hydroxylated α-cristobalite SiO₂(101) (single silanols, 4.9 OH/nm²), band of the O-H stretch of OH bonded to Al and Hf (one mode per cell) at the reacting site after the step Hf-O-H* + AlMe3 → Hf-O-AlMe2* + CH4 (earlier: HfCl4 binds at O-H and loses Cl as HCl, then H2O replaces the grafted group's Cl with OH, releasing HCl (three times)), A_cell = 1.6 nm² by PBEsol (remark: the product may have lower forms) -> ⟨d⟩ of the stretching bonds 0.968 Å